{"formula": "Cu₂TeBr₆", "sg": "R-3", "xc": "optPBE-vdW", "K_0 [GPa]": 15}
{"formula": "Mo₃TiCN₃", "sg": "P3m1", "xc": "OFR2", "remark": "doubtful: the average over energy may be far from the value at the Fermi level itself, and can even change the other way", "density of states within about 0.2 eV of the Fermi energy [states/eV per atom]": 0.419}
{"formula": "InCaN", "sg": "P4/nmm", "xc": "r2SCAN", "a [angstrom]": 3.658, "c-axis length [angstrom]": 8.222, "density [g/cm3]": 5.097, "average nearest-neighbor distance [angstrom]": 2.171}
{"formula": "Pd₂Ti", "sg": "Immm", "xc": "PET-OMAD-S (machine-learned potential)", "remark": "doubtful: it relaxed to a cell whose proportions differ from the given one's by over 8%", "E_form [eV per atom]": -0.7}
{"formula": "TaNTe", "sg": "R-3m", "xc": "HSE06+D3(BJ)", "computed bandgap energy [eV]": 0.0}
{"formula": "IrAgS₂", "sg": "R-3m", "case": "lattice fixed to that of AuIrS₂", "xc": "HSE06", "computed bandgap energy [eV]": 2.0}
{"formula": "YLaGeSe", "sg": "R3m", "xc": "WC", "density of states within about 0.2 eV of the Fermi energy [states/eV per atom]": 0.271, "mean Fermi speed [10⁵ m/s]": 3.608}
{"formula": "lithium hexafluorotitanate (Li₂TiF₆)", "sg": "P-31m", "case": "[0001]–[1-100] shear strain: +3.38%", "xc": "r²SCAN+D3(BJ)", "E_strain [meV per atom]": 1.931, "shear stress τ [GPa]": 1.848}
{"formula": "NiFe₅", "sg": "P4/mmm", "case": "+1.5% [001] uniaxial strain", "xc": "r2SCAN", "remark": "not the ground state; without LO-TO splitting", "highest phonon wavenumber at q = 0 (without LO–TO splitting) [cm⁻¹]": 281}
{"formula": "Sn₄GaIn₃Pd₄", "sg": "P-43m", "xc": "PBEsol", "E_form [eV per atom]": -0.4}
{"formula": "lithium indium ditelluride (LiInTe₂)", "sg": "R-3m", "case": "lattice fixed to that of LiLuTe₂", "xc": "r²SCAN-L", "remark": "doubtful: the gap is so narrow that the bands may be crossed or inverted", "computed smallest direct gap [eV]": 0.304, "lab value": "unstrained LiInTe2 (tetragonal, I-42d): band gap 1.5 eV (direct)"}
{"formula": "3R-indium(II) selenide", "case": "[1-100]–[0001] shear strain: +1.5%", "xc": "r²SCAN+D3(BJ)", "computed bandgap energy [eV]": 0.8, "lab value": "unstrained InSe (γ, R3m): band gap 1.26 eV (single crystal, 300 K, direct)"}
{"formula": "manganese metagermanate ilmenite", "xc": "r2SCAN", "a [angstrom]": 5.009, "c-axis length [angstrom]": 14.36, "density [g/cm3]": 5.604, "average nearest-neighbor distance [angstrom]": 1.915, "lab value": "a = 5.015 Å (ilmenite, high-pressure phase); MnGeO3 (orthopyroxene (enstatite type), Pbca): density 4.777 g/cm³ (X-ray lattice constants)"}
{"formula": "VTaLa₂O₈", "sg": "I-4m2", "xc": "SCAN", "electron band mass [m0]": 1.71}
{"formula": "Sb₄Te₄SeS", "sg": "P2/m", "xc": "r2SCAN", "computed bandgap energy [eV]": 0.2}
{"formula": "Bi₆Ag₃PtNi₂", "sg": "R-3", "case": "under biaxial strain of -0.5% in the (0001) plane", "xc": "r2SCAN", "out-of-plane strain normal to (0001) [%]": 0.583}